We ran transition-state theory on rev-vdW-DF2//r2SCAN+rVV10 on the reaction HfCp2Cl2 → C10H9Cl2Hf* + H* (by C-H scission; HfCp2Cl2 = dichlorobis(cyclopentadienyl)hafnium) on bare cobalt(0001) (0.84 nm² periodic slab, gas held at 10 Pa) (remark: this method missed its lab check on sticking probabilities; with estimated vibrations) and found that its log10 of the reverse rate constant in s⁻¹ (250 °C) is 3.9 and its log10 of the reaction probability per collision (250 °C) is 0.0.
We ran ωB97M-V//r2SCAN+rVV10 on the reaction Ru(tmm)(CO)3 → Ru(tmm)(CO)2* + CO (Ru(tmm)(CO)3 = tricarbonyl(trimethylenemethane)ruthenium) at a full inhibitor layer of (dimethylamino)trimethylsilane (bound by SiMe3(NMe2) → SiC4H12N* + CH3*; 0.9 per nm²) on bare amorphous Al2O3 (1.11 nm² cell) (remark: not checked against measurements; an unconfirmed saddle; one patch of a glass that a learned potential made) and found that its transition-state energy (relative to the separated reactants) is 0.48 eV, its activation barrier (from the adsorbed state) is 1.44 eV and its shift of the transition-state energy by the inhibitor (inhibited less uninhibited surface, each at its best site) is 0.64 eV.
We ran r2SCAN+rVV10 on the reaction MoCl5 → MoCl4* + Cl* at a full inhibitor layer of (dimethylamino)trimethylsilane (bound by SiMe3(NMe2) → SiC5H14N* + ½ H2; 2.2 per nm²) on bare ruthenium(10-10) (0.92 nm² of surface per supercell) (remark: r2SCAN+rVV10's magnetism here may be an artefact) and found that its reacting Mo-Cl distance at the transition state is 3.31 Å, its reacting Mo-Ru distance at the transition state is 2.65 Å and its reacting Cl-Ru distance at the transition state is 2.45 Å.
We ran r2SCAN+rVV10 on the reaction CCTBA → Co2(CO)5(C6H10)* + CO* (CCTBA = dicobalt hexacarbonyl tert-butylacetylene) at a full inhibitor layer of aniline (bound by aniline → C6H6N* + ½ H2; 4.5 per nm²), less one molecule per cell, on clean (100) surface of TiN (1.78 nm² of surface per supercell) and found that its Bader charge of the reacting Co atom at the transition state is 0.59 e and its Bader charge of the reacting C atom at the transition state is 0.87 e.
When the reaction Mo(CO)6 → Mo(CO)5* + CO* at a full inhibitor layer of 3-hexyne (bound by hexyne → C6H9* + ½ H2; 3.3 per nm²), less one molecule per cell, on bare molybdenum(110) (1.54 nm² periodic slab, gas held at 10 Pa) is calculated with transition-state theory on rev-vdW-DF2//r2SCAN+rVV10 (remark: not checked against measurements; from a constrained structure, not a true saddle; other bonds change too; the inhibitors move aside, over an unknown barrier; the top may be a constrained point on the way into the layer; with estimated vibrations), the log10 of the net rate per site in s⁻¹, ignoring competing reactions (150 °C) is -1.1, the log10 of the net rate per site in s⁻¹, ignoring competing reactions (250 °C) is -1.5 and the log10 of the net rate per site in s⁻¹, ignoring competing reactions (350 °C) is -1.8.
We ran transition-state theory on r2SCAN+rVV10 on the reaction O-H* + Ru(EtCp)2 → O-Ru(EtCp)* + EtCpH (Ru(EtCp)2 = bis(ethylcyclopentadienyl)ruthenium) at a full inhibitor layer of (dimethylamino)trimethylsilane (bound by SiMe3(NMe2) + H* → SiC3H9* + C2H7N; 2.5 per nm²) on a-Si2N2O with NH2, OH and NH surface densities of 1.7, 3.4 and 3.4 nm⁻² (1.18 nm² periodic slab, gas held at 10 Pa) (remark: not checked against measurements; from a constrained structure, not a true saddle; its edge-sharing tetrahedra may be unusually reactive; one patch of a glass that a learned potential made; the final products' energy is unknown; the slab has a lower form; with estimated vibrations) and found that its log10 of the net rate per site in s⁻¹, ignoring competing reactions (150 °C) is -51.4, its log10 of the net rate per site in s⁻¹, ignoring competing reactions (250 °C) is -41.9 and its log10 of the net rate per site in s⁻¹, ignoring competing reactions (350 °C) is -35.4.
When the reaction Ru(tmm)(CO)3 → Ru(CO)3* + tmm* (Ru(tmm)(CO)3 = tricarbonyl(trimethylenemethane)ruthenium) on bare NiAl(110) (0.92 nm² cell) is calculated with r2SCAN+rVV10 (remark: the saddle covers only part of the step; the saddle may be that of another motion), the Bader charge of the reacting Ni atom at the transition state is -1.36 e, the Bader charge of the reacting Al atom at the transition state is 1.61 e and the Bader charge of the reacting Ru atom at the transition state is -0.27 e.
When the reaction [C2F3O2]* + HfCp(NMe2)3 → NMe2* + [C2F3O2]Hf(C5H5)(NMe2)2 (HfCp(NMe2)3 = (cyclopentadienyl)tris(dimethylamido)hafnium) at a full inhibitor layer of CF3COOH (bound by CF3COOH + OH* → C2O2F3* + H2O; 3.4 per nm²), less one molecule per cell, on amorphous SiO2 surface with an OH density of 4.1 nm⁻² (1.45 nm² periodic slab, gas held at 10 Pa) is calculated with transition-state theory on ωB97M-V//r2SCAN+rVV10 (remark: not checked against measurements; one patch of a glass that a learned potential made; the slab has a lower form; with estimated vibrations), the log10 of the rate constant of the reaction from the adsorbed state in s⁻¹ (250 °C) is -2.0.
We ran transition-state theory on r2SCAN+rVV10 on the reaction O-H* + Ru(PhEt)(Et-chd) → O-Ru(Et-chd)(PhEt·H)* (Ru(PhEt)(Et-chd) = (1-ethyl-1,4-cyclohexadiene)(ethylbenzene)ruthenium) on SiC (4H polytype, (0001) surface, one OH bound to each top Si) (0.98 nm² periodic slab, gas held at 10 Pa) (remark: this method missed its lab check on sticking probabilities; a lower path may exist; crowded by its periodic images; on the hexagonally stacked one of this polytype's two terraces; with estimated vibrations) and found that its log10 of the prefactor of the reaction from the adsorbed state in s⁻¹ (250 °C) is 11.7 and its log10 of the rate constant of the reaction from the adsorbed state in s⁻¹ (250 °C) is -8.8.
We ran transition-state theory on HSE06-D3(BJ)//r2SCAN+rVV10 on the reaction [CH3S]* + HfCl4 → Cl* + [CH3S]HfCl3 at a full inhibitor layer of methanethiol (bound by MeSH + OH* → CH3S* + H2O; 3.3 per nm²) on amorphous HfO2 with 6.7 OH per nm² (1.19 nm² cell, gas at 10 Pa) (remark: not checked against measurements; from a constrained structure, not a true saddle; in the adsorbed product the ligand only bridges to the surface; one patch of a glass that a learned potential made; the constraint may raise the top; the products lie above the transition state; with estimated vibrations) and found that its log10 of the net rate per site in s⁻¹, ignoring competing reactions (150 °C) is -2.6, its log10 of the net rate per site in s⁻¹, ignoring competing reactions (250 °C) is 1.5 and its log10 of the net rate per site in s⁻¹, ignoring competing reactions (350 °C) is 3.4.
We ran transition-state theory on rev-vdW-DF2//r2SCAN+rVV10 on the reaction Ru(tmm)(CO)3 → RuC7H6O3* (in which the surface's O-H bond parts; Ru(tmm)(CO)3 = tricarbonyl(trimethylenemethane)ruthenium) on hydroxylated hexagonal La2O3(0001) slab with a surface OH concentration of 10.0 nm⁻² (1.20 nm² periodic slab, gas held at 10 Pa) (remark: this method missed its lab check on sticking probabilities; includes a rearrangement of the surface; the slab has a lower form; the surface has many forms, and lower ones may exist) and found that its Arrhenius activation energy of the reaction from the adsorbed state (250 °C) is 0.54 eV, its log10 of the rate constant of the reaction from the adsorbed state in s⁻¹ (250 °C) is 6.6 and its log10 of the forward rate per site in s⁻¹, ignoring the reverse reaction (250 °C) is -1.7.
When the reaction Ru(chd)(CO)2* + H2 → RuH(CO)2(chd·H)* on hydroxylated monoclinic ZrO2(-111), with 4.5 bridging OH per nm², carrying the product of Ru(chd)(CO)3 → Ru(chd)(CO)2* + CO (1.33 nm² of surface per supercell) is calculated with r2SCAN+rVV10 (remark: not checked against measurements; other bonds change too; the reference surface relaxed to a lower form; the saddle may be that of another motion), the transition-state energy (relative to the separated reactants) is 0.74 eV.